{"compound": "CaBePH", "space_group": "P3m1", "method": "PBEsol", "remark": "without LO-TO splitting", "highest zone-center phonon frequency [cm⁻¹]": 1390}
{"compound": "Ti7InN2", "space_group": "Fm-3m", "method": "PBEsol", "remark": "without LO-TO splitting", "highest zone-center phonon frequency [cm⁻¹]": 616}
{"compound": "In5N3As2", "space_group": "C2", "method": "r²SCAN", "remark": "without LO-TO splitting", "highest zone-center phonon frequency [cm⁻¹]": 514}
{"compound": "CuHg2AlS4", "space_group": "I-42m", "method": "r²SCAN", "remark": "without LO-TO splitting", "highest zone-center phonon frequency [cm⁻¹]": 412}
{"compound": "H2Mg2O3", "space_group": "P-3m1", "method": "BEEF-vdW", "remark": "without LO-TO splitting", "highest zone-center phonon frequency [cm⁻¹]": 3871}
{"compound": "TiRhPtIn", "space_group": "I-4m2", "method": "PET-OMat-S (machine-learned potential)", "remark": "without LO-TO splitting", "highest zone-center phonon frequency [cm⁻¹]": 230}
{"compound": "Hf2TaSe3Te3", "space_group": "P3m1", "system": "-4.5% biaxial strain in the (0001) plane", "method": "rVV10", "remark": "without LO-TO splitting", "highest zone-center phonon frequency [cm⁻¹]": 234}
{"compound": "MoPt2Au2", "space_group": "P-3m1", "method": "r²SCAN", "remark": "without LO-TO splitting", "highest zone-center phonon frequency [cm⁻¹]": 233}
{"compound": "Pt3SeS3Te2", "space_group": "P3m1", "system": "biaxially strained by -2.4% in the (0001) plane", "method": "r²SCAN+D3(BJ)", "remark": "without LO-TO splitting", "highest zone-center phonon frequency [cm⁻¹]": 326}
{"compound": "LaBr2", "space_group": "R3m", "system": "biaxially strained by +2.4% in the (0001) plane", "method": "r²SCAN+D3(BJ)", "remark": "without LO-TO splitting", "highest zone-center phonon frequency [cm⁻¹]": 173}
{"compound": "InGaPAs", "space_group": "P222_1", "method": "PET-OMAD-S (machine-learned potential)", "remark": "without LO-TO splitting", "highest zone-center phonon frequency [cm⁻¹]": 317}
{"compound": "Mg3Zn2HgS6", "space_group": "P3m1", "method": "PET-OMat-S (machine-learned potential)", "remark": "without LO-TO splitting", "highest zone-center phonon frequency [cm⁻¹]": 387}
{"compound": "Zn3V2O8", "space_group": "P-1", "system": "P = 5 GPa", "method": "HSE06", "remark": "without LO-TO splitting", "highest zone-center phonon frequency [cm⁻¹]": 952}
{"compound": "Zr4BN3", "space_group": "Pm-3m", "method": "r²SCAN", "remark": "without LO-TO splitting", "highest zone-center phonon frequency [cm⁻¹]": 570}
{"compound": "Cu3Au-type TiPt3", "system": "under uniaxial strain of +2% in the [111] direction, other dimensions fixed", "method": "r²SCAN", "remark": "without LO-TO splitting", "highest zone-center phonon frequency [cm⁻¹]": 171}
{"compound": "Sn2PtS6", "space_group": "C2/m", "method": "r²SCAN+rVV10", "remark": "without LO-TO splitting", "highest zone-center phonon frequency [cm⁻¹]": 342}
{"compound": "MgHgS2", "space_group": "R-3m", "system": "+0.5% biaxial strain in the (0001) plane", "method": "PBEsol", "remark": "without LO-TO splitting", "highest zone-center phonon frequency [cm⁻¹]": 381}
{"compound": "mohite (Cu2SnS3)", "method": "r²SCAN", "remark": "without LO-TO splitting", "highest zone-center phonon frequency [cm⁻¹]": 354}
{"compound": "Lu2Y2GaN5", "space_group": "R-3m", "method": "SevenNet-l3i5 (machine-learned potential)", "remark": "without LO-TO splitting", "highest zone-center phonon frequency [cm⁻¹]": 601}
{"compound": "YInSc2Al2N6", "space_group": "Cm", "method": "r²SCAN", "remark": "without LO-TO splitting", "highest zone-center phonon frequency [cm⁻¹]": 689}
{"compound": "D1a TiCu4", "method": "PBEsol", "remark": "without LO-TO splitting", "highest zone-center phonon frequency [cm⁻¹]": 278}
{"compound": "CaAg2GaGe", "space_group": "I4mm", "method": "r²SCAN", "remark": "without LO-TO splitting", "highest zone-center phonon frequency [cm⁻¹]": 232}
{"compound": "Cu2Al2SeS3", "space_group": "C2", "method": "MACE-MPA-0 (machine-learned potential)", "remark": "without LO-TO splitting", "highest zone-center phonon frequency [cm⁻¹]": 406}
{"compound": "Mg3Pb2HgS6", "space_group": "P3m1", "method": "PET-OMat-S (machine-learned potential)", "remark": "without LO-TO splitting", "highest zone-center phonon frequency [cm⁻¹]": 336}